{"formula": "Li2TeO3", "sg": "Cc", "xc": "DFT (LDA)", "bulk modulus [GPa]": 60}
{"formula": "TiPt2NiSi4", "sg": "Pm", "xc": "PET-OMat-S (machine-learned potential)", "bulk modulus [GPa]": 151}
{"formula": "HgZnS2", "sg": "R3m", "xc": "PBE+D3(BJ)", "bulk modulus [GPa]": 64}
{"formula": "BaPbZr2O6", "sg": "P4/mmm", "xc": "DFT-PBE", "bulk modulus [GPa]": 153}
{"formula": "Al", "lab value": "bulk modulus 70 GPa (typical value)", "xc": "PBEsol+D3", "bulk modulus [GPa]": 87}
{"formula": "In4AsSb3", "sg": "P-43m", "xc": "DFT-PBEsol", "bulk modulus [GPa]": 45}
{"formula": "Mo6PtAl", "sg": "Pm-3", "xc": "EAM (force field)", "bulk modulus [GPa]": 231}
{"formula": "TiNi2Al", "sg": "Fm-3m", "xc": "DFT-r2SCAN", "bulk modulus [GPa]": 181}
{"formula": "Ru4Ge3Si", "sg": "R3", "xc": "PET-OMat-S+D3(BJ) (machine-learned potential)", "bulk modulus [GPa]": 191}
{"formula": "GaAs", "sg": "P63mc", "case": "on the lattice of InAs", "lab value": "unstrained GaAs (phase not stated): bulk modulus 76.9 GPa (77 K)", "xc": "DFT-r2SCAN", "bulk modulus [GPa]": 22}
{"formula": "InScN2", "sg": "P4/mmm", "xc": "DFT-PBE", "bulk modulus [GPa]": 177}
{"formula": "WMo", "sg": "Cmmm", "xc": "DFT-r2SCAN", "bulk modulus [GPa]": 297}